Relaxed structures from a DFT study of interstitial H near the interface of SiO2 on the polar faces of 4H-SiC (model 3)

They can include metastable forms and reference structures, such as a clean host or a free molecule. Learned potentials proposed many of the starting structures, and made any amorphous part.

A periodic cell (C91H9O62Si119, charge -1), relaxed in r2SCAN:
281
Lattice="11.0972 0 0 -0.4268 11.089 0 -0.2774 0.1456 26.3739" pbc="T T T"
C 4.128 4.497 0.627
C 3.274 7.48 0.595
C 8.016 0.782 0.652
C 5.027 1.538 0.722
C 10.154 2.985 0.713
C 7.141 3.767 0.681
C 5.515 9.637 0.665
C -0.386 11.033 0.661
C 2.026 2.248 0.776
C 1.157 5.211 0.766
C 9.314 5.953 0.803
C 6.315 6.703 0.754
C 8.503 8.975 0.827
C 2.43 10.407 0.788
C 0.336 8.116 0.922
Si 9.789 1.218 1.197
Si 6.732 2.027 1.31
Si 3.672 2.745 1.266
Si 0.797 3.439 1.294
Si 8.873 4.217 1.313
Si 5.848 4.976 1.309
Si 2.864 5.728 1.274
Si 8.036 7.191 1.333
Si 5.018 7.939 1.294
Si 4.189 10.89 1.264
Si 1.647 0.624 1.422
Si -0.094 6.412 1.434
Si 2.037 8.661 1.384
Si 7.17 10.181 1.368
Si 10.222 9.403 1.457
C 9.745 1.253 3.158
C 6.739 2.019 3.202
C 3.763 2.771 3.208
C 0.744 3.501 3.232
C 8.865 4.225 3.214
C 5.869 4.979 3.201
C 2.889 5.727 3.187
C 8.024 7.209 3.227
C 5.016 7.936 3.195
C 7.164 10.16 3.242
C 4.173 10.883 3.187
C 1.616 0.532 3.301
C -0.097 6.434 3.302
C 2.054 8.667 3.268
C 10.172 9.414 3.314
Si 6.3 0.298 3.838
Si 3.329 1.048 3.843
Si 8.458 2.492 3.812
Si 5.45 3.252 3.832
Si 2.461 3.986 3.823
Si 7.586 5.465 3.83
Si 4.589 6.209 3.828
Si 6.729 8.426 3.84
Si 0.336 1.777 3.853
Si 10.576 4.709 3.874
Si 1.617 6.94 3.875
Si 9.73 7.682 3.892
Si 3.751 9.171 3.854
Si 0.78 9.909 3.91
Si 8.882 10.651 3.864
C 6.303 0.292 5.739
C 8.449 2.502 5.726
C 5.459 3.254 5.736
C 2.466 3.998 5.738
C 7.586 5.47 5.735
C 4.593 6.212 5.732
C 6.727 8.422 5.742
C 3.326 1.037 5.753
C 0.329 1.775 5.761
C 10.574 4.729 5.772
C 1.617 6.949 5.772
C 9.722 7.689 5.782
C 3.748 9.169 5.756
C 0.767 9.901 5.802
C 8.87 10.645 5.763
Si 6.735 2.018 6.345
Si 5.874 4.98 6.349
Si 1.615 0.549 6.386
Si 9.725 1.28 6.37
Si 3.746 2.767 6.353
Si 0.763 3.501 6.374
Si 8.869 4.234 6.354
Si 2.891 5.715 6.372
Si -0.092 6.456 6.388
Si 8.011 7.194 6.367
Si 5.019 7.932 6.366
Si 2.044 8.67 6.399
Si 10.15 9.414 6.399
Si 7.159 10.146 6.363
Si 4.171 10.894 6.37
C 6.727 2.014 8.235
C 3.737 2.767 8.248
C 8.872 4.242 8.244
C 5.867 4.984 8.242
C 1.608 0.551 8.293
C 9.722 1.277 8.256
C 0.764 3.506 8.274
C 2.886 5.721 8.27
C -0.088 6.471 8.285
C 8.015 7.198 8.257
C 5.013 7.93 8.262
C 2.037 8.673 8.297
C 10.149 9.417 8.3
C 7.159 10.137 8.258
C 4.164 10.89 8.261
Si 7.157 3.749 8.836
Si 10.993 0.055 8.924
Si 8.013 0.779 8.859
Si 5.007 1.534 8.866
Si 2.044 2.278 8.913
Si 10.149 2.999 8.873
Si 4.155 4.484 8.884
Si 1.182 5.233 8.909
Si 9.301 5.974 8.88
Si 6.309 6.709 8.87
Si 3.308 7.436 8.918
Si 0.331 8.193 8.941
Si 8.446 8.913 8.915
Si 5.446 9.656 8.879
Si 2.458 10.401 8.91
C 8.003 0.768 10.737
C 7.159 3.754 10.705
C -0.115 0.064 10.843
C 4.994 1.534 10.756
C 2.043 2.287 10.829
C 10.147 2.992 10.758
C 4.144 4.488 10.784
C 1.174 5.24 10.815
C 9.315 5.981 10.771
C 6.315 6.714 10.753
C 3.297 7.433 10.834
C 8.454 8.904 10.836
C 5.441 9.65 10.769
C 2.452 10.406 10.81
C 0.334 8.209 10.868
Si 6.721 2.021 11.283
Si 8.877 4.245 11.313
Si 5.872 4.985 11.31
Si 1.604 0.559 11.438
Si 9.666 1.292 11.426
Si 0.738 3.515 11.412
Si 8.021 7.159 11.438
Si 5.021 7.92 11.39
Si 7.153 10.137 11.386
Si 4.168 10.891 11.386
Si 3.759 2.778 11.465
Si 2.869 5.702 11.473
Si -0.089 6.478 11.463
Si 2.047 8.698 11.489
Si 10.147 9.438 11.514
C 6.712 2.002 13.097
C 8.901 4.258 13.138
C 5.851 4.992 13.13
C 1.602 0.594 13.326
C 0.705 3.523 13.297
C 5.023 7.889 13.267
C 7.135 10.115 13.264
C 4.183 10.888 13.271
C 9.61 1.304 13.357
C 2.86 5.684 13.439
C -0.068 6.492 13.389
C 8.023 7.115 13.371
C 2.075 8.728 13.43
C 3.788 2.786 13.452
C 10.149 9.465 13.485
Si 6.315 0.337 13.766
Si 0.235 1.801 13.846
Si 6.734 8.358 13.849
Si 3.356 1.029 13.918
Si 8.28 2.658 13.864
Si 5.643 3.305 13.894
Si 10.508 4.764 13.891
Si 7.532 5.27 13.887
Si 4.626 6.148 13.863
Si 2.385 3.921 14.044
Si 1.644 7.004 14.036
Si 9.711 7.688 14.021
Si 3.848 9.168 13.961
Si 8.771 10.668 14.002
Si 0.801 9.999 14.069
C 7.158 3.733 15.116
O 6.419 0.549 15.384
O 3.418 0.849 15.543
O 0.086 1.876 15.461
O 10.201 4.829 15.525
O 4.838 5.961 15.478
H 9.698 7.655 15.505
O 6.692 8.263 15.477
O 4.212 9.155 15.598
O 8.442 10.692 15.639
O 2.048 3.647 15.682
O 1.759 7.213 15.676
O 1.004 10.25 15.719
H 7.163 3.726 16.201
Si 7.087 11.114 16.448
Si 1.011 2.657 16.526
Si 5.534 8.759 16.496
Si 2.393 0.173 16.594
Si 10.5 4.888 17.11
Si 4.685 6.067 17.071
Si 1.843 6.774 17.23
O 1.701 1.454 17.34
O 6.286 9.961 17.286
O 7.863 1.231 17.443
O 0.005 3.44 17.523
O 0.565 5.893 17.504
O 3.152 5.884 17.491
O 5.185 7.551 17.514
O 5.481 4.881 17.794
O 2.715 10.531 17.811
O 9.309 5.49 18.035
O 1.813 7.866 18.422
Si 7.549 1.694 18.937
O 6.981 3.202 18.997
Si 5.678 4.128 19.208
O 10.492 7.662 19.427
Si 2.562 10.542 19.424
Si 9.614 6.277 19.452
O 4.415 3.203 19.624
O 6.484 0.698 19.663
O 8.951 1.669 19.738
Si 0.895 8.231 19.722
O 1.135 9.843 19.832
O 3.809 9.628 19.93
O 3.029 0.955 20.041
O 8.16 6.676 20.011
O 5.941 5.246 20.341
O 10.429 5.202 20.364
O 5.881 7.899 20.5
Si 3.797 2.2 20.753
Si 6.754 6.569 20.795
Si 4.772 8.949 21.042
O 1.356 7.643 21.173
Si 6.239 0.63 21.282
Si 8.996 1.757 21.346
O 4.975 1.557 21.656
O 2.864 3.06 21.74
O 5.565 10.187 21.742
O 9.35 3.251 21.803
Si 10.328 4.529 21.834
O 10.068 0.717 21.918
O 7.547 1.311 21.939
O 3.82 8.115 22.038
O 2.755 5.696 22.114
Si 2.468 7.277 22.298
O 7.082 6.399 22.37
O 0.653 4.15 22.47
Si 2.258 4.246 22.651
O 9.62 5.611 22.776
O 8.752 9.755 23.25
Si 8.232 6.042 23.445
Si 9.488 11.212 23.41
O 2.005 7.641 23.855
O 0.266 0.457 24.069
O 2.686 4.154 24.219
O 8.652 7.338 24.284
H 0.6 8.766 24.262
O 8.927 0.897 24.41
Si 8.088 8.823 24.4
O 7.755 4.945 24.503
O 6.469 8.679 24.456
O 5.266 4.173 24.61
O 7.069 2.457 24.659
O 4.018 6.38 24.739
O 3.971 9.085 24.677
O -0.134 9.194 24.731
O 5.879 11.141 24.657
Si 3.885 4.799 25.14
Si 3.173 7.725 25.076
Si 7.522 1.017 25.181
Si 6.74 3.908 25.208
Si 5.388 9.682 25.181
Si 0.199 10.681 25.397
O 1.82 10.626 25.719
O 8.48 9.49 25.809
H 4.728 1.686 25.997
H 9.917 3.175 25.988
H 0.808 5.381 26.043
H 6.057 6.846 26.031
H 9.113 6.126 26.09
H -0.011 8.206 26.21
